crystal	functional	remark	E(host) + E(free atom) − E(host + atom) at the lowest-energy site [eV]	energy relative to ½ O2 (at its deepest site) [eV]	energy relative to an adatom on the pristine sheet (at its deepest site) [eV]
one O atom on free-standing monolayer 1H-MoS2 with O in place of one S of the upper face	rev-vdW-DF2 on r2SCAN+rVV10 geometries	barely checked against measurements	3.64	-0.58	-0.01